PET-MAD-S 1.6 (machine-learned potential) predicts that PtAg5 (P-62m) has a bulk modulus B of 107 GPa.